- bare Co(0001), surface Co atom (bonded to 9 Co, and to S of the adsorbate; 0.1 Å above the adsorbate-free surface's top heavy atom; one of 2 alike) beside intact adsorbed BuSH, coverage 1.19 per nm²: PBEsol ΔSCF on r2SCAN+rVV10 geometries (remark: its lab check passed, but had no case like this; its calibration, in a metal, may not carry over; at best metastable, as a reacted form is lower; about the mean of a spin-split line) Co 2p3/2 BE (vs. E_F, one-point calibration to experiment) 778.21 eV